{"formula": "Mn3CoRbO8", "sg": "R-3m", "xc": "r²SCAN+rVV10", "B_0 [GPa]": 62}